Computed values

r2SCAN+SOC gives Sc₂AsTe (R3̄m) a density of states within about 0.4 eV of the Fermi level of 0.455 states/eV per atom.

When undoped HfS2 (P-3m1) is measured, the band gap is 1.9 eV. r2SCAN+rVV10 gives a Mn_{Hf} center in 1T-hafnium disulfide (P3̄m1) (1 out of 9) a calculated widest gap near the Fermi level of 0.730 eV and a calculated gap between filled and empty levels of 0.730 eV.